{"compound": "Mg4Pd5Sn6", "space_group": "Cm", "system": "Al substituting for Mg (site 3 of 4), 1 in 12", "method": "DFT (r2SCAN)", "density of states within about 0.4 eV of the Fermi level [states/eV per atom]": 0.370}